r2SCAN+rVV10 gives antiparallel bilayer SnSe2 sliding from AbC AcB to AbC BaC stacking (+2% equibiaxial strain, bottom-up stacking notation, uppercase anions) (remark: not checked against measurements) an energy of a shear domain wall (Frenkel-Kontorova model) of 0.758 eV/nm, an energy of a tensile domain wall (Frenkel-Kontorova model) of 1.219 eV/nm and a width of a tensile domain wall (Frenkel-Kontorova model) of 5.18 nm.
rev-vdW-DF2 predicts that an antiparallel bilayer of PtSe2 sliding from AbC AcB to AbC BaC stacking (under a vertical pressure of 4 GPa, sites lettered from the bottom, anions in capitals) (remark: not checked against measurements; sensitive to the choice of valence shells) has an energy of a shear domain wall (Frenkel-Kontorova model) of 1.356 eV/nm, an energy of a tensile domain wall (Frenkel-Kontorova model) of 2.257 eV/nm and a width of a tensile domain wall (Frenkel-Kontorova model) of 3.01 nm.
optB86b-vdW predicts that R-type 2L-MoS2 in a sliding-induced stacking transition from AbA BcB to AbA CaC (vertical pressure P_z = 4 GPa, site labels in bottom-up order, uppercase anions) (remark: not checked against measurements; sensitive to the choice of valence shells) has an energy of a shear domain wall (Frenkel-Kontorova model) of 1.473 eV/nm, an energy of a tensile domain wall (Frenkel-Kontorova model) of 2.381 eV/nm and a width of a tensile domain wall (Frenkel-Kontorova model) of 4.02 nm.
optB86b-vdW gives a parallel H-MoTe2 bilayer switching from AbA BcB to AbA CaC stacking by interlayer sliding (vertical pressure P_z = 0.5 GPa, site labels in bottom-up order, uppercase anions) (remark: not checked against measurements; sensitive to the choice of valence shells) an energy of a shear domain wall (Frenkel-Kontorova model) of 1.008 eV/nm, an energy of a tensile domain wall (Frenkel-Kontorova model) of 1.615 eV/nm and a width of a tensile domain wall (Frenkel-Kontorova model) of 4.77 nm.
LDA predicts that monolayer α-In2Se3 (tetrahedral side up) sliding over monolayer α-In2Se3 (tetrahedral side down) from the AbBcA BaCcB to the AbBcA CbAaC configuration (-1% equibiaxial strain, bottom-up stacking notation, uppercase anions) (remark: not checked against measurements; a layer's own planes slip at some shifts, so it may keep its form only by symmetry) has an energy of a shear domain wall (Frenkel-Kontorova model) of 0.715 eV/nm, an energy of a tensile domain wall (Frenkel-Kontorova model) of 1.333 eV/nm and a width of a tensile domain wall (Frenkel-Kontorova model) of 5.98 nm.
optB86b-vdW gives untwisted (0°) bilayer InSe under in-plane interlayer translation from AbbA BccB to AbbA CaaC (vertical pressure P_z = 2 GPa, site labels in bottom-up order, uppercase anions) (remark: not checked against measurements; sensitive to the choice of valence shells) an energy of a shear domain wall (Frenkel-Kontorova model) of 0.932 eV/nm, an energy of a tensile domain wall (Frenkel-Kontorova model) of 1.546 eV/nm and a width of a tensile domain wall (Frenkel-Kontorova model) of 3.77 nm.
r2SCAN+rVV10 gives a parallel bilayer of WS2 sliding from AbA BcB to AbA CaC stacking (at +1% biaxial strain, sites lettered from the bottom, anions in capitals) (remark: not checked against measurements) an energy of a shear domain wall (Frenkel-Kontorova model) of 0.941 eV/nm, an energy of a tensile domain wall (Frenkel-Kontorova model) of 1.511 eV/nm and a width of a tensile domain wall (Frenkel-Kontorova model) of 7.00 nm.
LDA predicts that antiparallel bilayer PtS2 sliding from AbC AcB to AbC BaC stacking (+2% equibiaxial strain, bottom-up stacking notation, uppercase anions) (remark: not checked against measurements) has an energy of a shear domain wall (Frenkel-Kontorova model) of 1.062 eV/nm, an energy of a tensile domain wall (Frenkel-Kontorova model) of 1.702 eV/nm and a width of a tensile domain wall (Frenkel-Kontorova model) of 4.52 nm.
rev-vdW-DF2 gives an antiparallel bilayer of ZrSe2 sliding from AbC AcB to AbC BaC stacking (at -2% biaxial strain, sites lettered from the bottom, anions in capitals) (remark: not checked against measurements; rough, as the gap is nearly or fully closed; sensitive to the choice of valence shells) an energy of a shear domain wall (Frenkel-Kontorova model) of 0.629 eV/nm, an energy of a tensile domain wall (Frenkel-Kontorova model) of 1.009 eV/nm and a width of a tensile domain wall (Frenkel-Kontorova model) of 7.07 nm.
optB86b-vdW gives R-type 2L-MoSe2 in a sliding-induced stacking transition from AbA BcB to AbA CaC (+2% equibiaxial strain, bottom-up stacking notation, uppercase anions) (remark: not checked against measurements; sensitive to the choice of valence shells) an energy of a shear domain wall (Frenkel-Kontorova model) of 0.880 eV/nm, an energy of a tensile domain wall (Frenkel-Kontorova model) of 1.414 eV/nm and a width of a tensile domain wall (Frenkel-Kontorova model) of 5.57 nm.
r2SCAN+rVV10 gives R-type 2L-WSe2 in a sliding-induced stacking transition from AbA BcB to AbA CaC (+4% equibiaxial strain, bottom-up stacking notation, uppercase anions) (remark: not checked against measurements) an energy of a shear domain wall (Frenkel-Kontorova model) of 0.848 eV/nm, an energy of a tensile domain wall (Frenkel-Kontorova model) of 1.348 eV/nm and a width of a tensile domain wall (Frenkel-Kontorova model) of 6.04 nm.
optB86b-vdW predicts that antiparallel bilayer HfS2 sliding from AbC AcB to AbC BaC stacking (vertical pressure P_z = 2 GPa, site labels in bottom-up order, uppercase anions) (remark: not checked against measurements; sensitive to the choice of valence shells) has an energy of a shear domain wall (Frenkel-Kontorova model) of 0.910 eV/nm, an energy of a tensile domain wall (Frenkel-Kontorova model) of 1.416 eV/nm and a width of a tensile domain wall (Frenkel-Kontorova model) of 5.38 nm.
optB86b-vdW predicts that a bilayer of WSSe (S-W-Se from the bottom) on WSSe (Se-W-S from the bottom) sliding from AbA BcB to AbA CaC stacking (stacking written from the bottom layer up, anion sites capitalized) (remark: not checked against measurements; sensitive to the choice of valence shells) has an energy of a shear domain wall (Frenkel-Kontorova model) of 0.980 eV/nm, an energy of a tensile domain wall (Frenkel-Kontorova model) of 1.543 eV/nm and a width of a tensile domain wall (Frenkel-Kontorova model) of 6.52 nm.
rev-vdW-DF2 gives a parallel bilayer of WSi2N4 sliding from AbBcBbA BcCaCcB to AbBcBbA CaAbAaC stacking (sites lettered from the bottom, anions in capitals) (remark: not checked against measurements; sensitive to the choice of valence shells) an energy of a shear domain wall (Frenkel-Kontorova model) of 1.567 eV/nm, an energy of a tensile domain wall (Frenkel-Kontorova model) of 2.610 eV/nm and a width of a tensile domain wall (Frenkel-Kontorova model) of 12.46 nm.
rev-vdW-DF2 predicts that antiparallel bilayer SnS2 sliding from AbC AcB to AbC BaC stacking (+2% equibiaxial strain, bottom-up stacking notation, uppercase anions) (remark: not checked against measurements; sensitive to the choice of valence shells) has an energy of a shear domain wall (Frenkel-Kontorova model) of 0.760 eV/nm, an energy of a tensile domain wall (Frenkel-Kontorova model) of 1.215 eV/nm and a width of a tensile domain wall (Frenkel-Kontorova model) of 4.94 nm.
r2SCAN+rVV10 gives parallel bilayer BN on the sliding pathway with initial state Ab Bc and final state Ab Ca (vertical pressure P_z = 2 GPa, site labels in bottom-up order, uppercase anions) (remark: not checked against measurements) an energy of a shear domain wall (Frenkel-Kontorova model) of 0.936 eV/nm, an energy of a tensile domain wall (Frenkel-Kontorova model) of 1.491 eV/nm and a width of a tensile domain wall (Frenkel-Kontorova model) of 8.74 nm.
r2SCAN+rVV10 predicts that a bilayer of MoSSe (Se-Mo-S from the bottom) on MoSSe (S-Mo-Se from the bottom) sliding from AbA BcB to AbA CaC stacking (stacking written from the bottom layer up, anion sites capitalized) (remark: not checked against measurements) has an energy of a shear domain wall (Frenkel-Kontorova model) of 0.842 eV/nm, an energy of a tensile domain wall (Frenkel-Kontorova model) of 1.365 eV/nm and a width of a tensile domain wall (Frenkel-Kontorova model) of 7.03 nm.
r2SCAN+rVV10 predicts that a bilayer of α-In2Se3-type Ga2Se3 (fourfold side up) on α-In2Se3-type Ga2Se3 (fourfold side down) sliding from AbBcA BaCcB to AbBcA CbAaC stacking (sites lettered from the bottom, anions in capitals) (remark: not checked against measurements) has an energy of a shear domain wall (Frenkel-Kontorova model) of 0.732 eV/nm, an energy of a tensile domain wall (Frenkel-Kontorova model) of 1.320 eV/nm and a width of a tensile domain wall (Frenkel-Kontorova model) of 7.44 nm.
r2SCAN+rVV10 gives an antiparallel bilayer of HfSe2 sliding from AbC AcB to AbC BaC stacking (sites lettered from the bottom, anions in capitals) (remark: not checked against measurements) an energy of a shear domain wall (Frenkel-Kontorova model) of 0.666 eV/nm, an energy of a tensile domain wall (Frenkel-Kontorova model) of 1.042 eV/nm and a width of a tensile domain wall (Frenkel-Kontorova model) of 7.36 nm.